PBEsol gives BaSrAgGe (space group R3m, no. 160) a direction-averaged resistivity scaling figure of merit (ρ_0λ) of 30.89 10⁻¹⁶ Ω m², a ρ_0λ within the basal plane of 23.48 10⁻¹⁶ Ω m², a c-axis resistivity–mean free path product of 83.62 10⁻¹⁶ Ω m² and a Poisson's ratio from the Hill-averaged bulk and shear moduli of 0.307.